First-principles data

## loss of one H atom from adsorbed AlH(CH₃)F to the surface, forming Al(CH₃)F* and H*, on Al-terminated Al₃Ta(110)
optB88-vdW//rev-vdW-DF2 results
remark: the same calculation in rev-vdW-DF2 missed its lab check; the top lies below the separated reactants or products
E_TS − E_IS, with the adsorbed reactant as initial state: 0.65 eV
apparent activation energy relative to the gas-phase reactant: -1.35 eV

## an adlayer of Cp on Ir(211), 1.82 nm² cell
optB88-vdW//rev-vdW-DF2 results
remark: not checked against measurements
mean energy of formation per adsorbate from CH₄(g) and H₂(g) at 3.8 per nm²: 4.45 eV